{"formula": "SbNbC2", "case": "sheet", "xc": "LDA", "remark": "doubtful", "ionization potential [eV]": 6.09}